When monoclinic ordered W0.25Mo0.75S1.5Te0.5 (space group Pm) is calculated with GW (G₀W₀@r²SCAN), the calculated widest gap near the Fermi level is 1.238 eV and the calculated gap between filled and empty levels is 1.238 eV.
When the (110) surface plane of monoclinic Rb2CdZn2O4 (space group C2/m) (6.5-Å-thick slab) is calculated with GAM, the electron affinity is 2.2 eV.
We ran DFT-PBEsol on orthorhombic Ti5WRu6 (space group Immm) and found that its density of states within about 0.4 eV of the Fermi level is 0.764 states/eV per atom.
When a neutral Te vacancy (site 1 of 2) in Sc4GaTe2Se (space group P2/m) (32-atom cell) is calculated with DFT (r2SCAN), the mean outward shift of the defect site's first shell of neighbours is -0.044 Å and the largest shift of a host atom is 0.049 Å.
We ran HSEsol on rhombohedral ZnCuSn2O6 (space group R3) and found that its largest spin moment on one atom is 0.671 μB.
We ran GFN1-xTB (tight binding) on the As_C defect (site 4 of 7) in rhombohedral GeSi7C7Sn (space group R3m) (3.57% As-doped) and found that its density of states within about 0.4 eV of the Fermi level is 0.082 states/eV per atom.
We ran DFT-PBEsol on a thin film exposing the (10-10) face of Y3PTe2 (around 11 Å in thickness, indices relative to the ordered structure's axes, outermost Te exchanged for S) and found that its work function is 3.2 eV.
We ran DFT (r2SCAN) on the (110) surface plane of tetragonal CoPt2Ni (space group P4/mmm) (7.5-Å-thick slab) and found that its net magnetic moment is 0.9 μB per atom.
When tetragonal Sr2PdIn2Sn4 (space group I4/mmm) is calculated with DFT (LDA), the density of states within about 0.4 eV of the Fermi level is 0.493 states/eV per atom.
When the neutral Zn_La defect (17-fold site) in triclinic La3Au3Zn8 (space group P-1) (28-site supercell, all Δμ = 0 relative to the elemental phases) is calculated with DFT (r2SCAN), the formation energy is 2.6 eV.
When W substituting for Ti (site 2 of 2) in Ti3NTe (space group Cmcm) (1 in 18) is calculated with DFT (r2SCAN), the density of states within about 0.4 eV of the Fermi level is 0.630 states/eV per atom.
When the (001) surface plane of orthorhombic CaNiGa2 (space group Cmcm) (13.8-Å-thick slab) is calculated with DFT (r2SCAN), the work function is 4.2 eV.